First-principles data

r2SCAN predicts that substitutional Ni on the Ga site at a pure-edge threading dislocation (b = a) in gallium nitride (GaN) (space group No. 186) (Burgers vector 1/3⟨11-20⟩, line along [0001], glide plane (1-100), core structure: 8 ring, one defect per 10.4 Å of line) has a distance from Ni to its nearest atom (in the bulk, charge 0) of 1.94 Å, a Löwdin charge of Ni (in the bulk, charge 0) of 1.37 e, a Hirshfeld moment of Ni (in the bulk, charge 0) of 1.85 μB and a relaxation volume (in the bulk, charge 0) of -0.6 Å³.

PBEsol predicts that Ni substituting for W at a ⟨100⟩ edge dislocation in W (space group No. 229) (Burgers vector b = ⟨100⟩, ξ = ⟨011⟩, glide on (011), linear defect density of 1 per 8.9 Å) has a distance from Ni to its nearest atom (in the bulk) of 2.71 Å and a Löwdin charge of Ni (in the bulk) of 0.48 e.

r2SCAN gives an extra Ni atom in amorphous La2Hf2O7 (charge +2, mean over cells' lowest sites) (remark: this method missed its lab check; a learned potential made the glass) a distance from Ni to its nearest atom of 1.92 Å.